Calculated properties

| Crystal | Symmetry | System | Theory | Result |
|---|---|---|---|---|
| Pt4Cu3Sn | #139 | - | DFT-LDA | theoretical band gap 0.00 eV |
| Mg2VO3 | Immm | +1% uniaxial strain along [010] | HSE | lattice constant a 2.960 Å; lattice constant b 4.296 Å; lattice constant c 9.028 Å; density 4.269 g/cm³; mean distance to the nearest neighbour 2.090 Å; shortest distance from O to its first shell of neighbours 2.070 Å |
| PdCd | #221 | - | MVS | density of states within about 0.2 eV of the Fermi level 0.383 states/eV per atom |
| CdCr2Te4 | Fd-3m | - | BLYP | net moment 0.85 μB per atom |